According to a learned potential, non-crystalline SrO-Al₂O₃-SiO₂ (25.6 mol% SiO₂ and 16.3 mol% Al₂O₃, balance SrO) has a ρ of 3.670 g cm⁻³, a number of atoms per unit volume of 65.78 atoms/nm³ and a mean cationic coordination number of 5.40.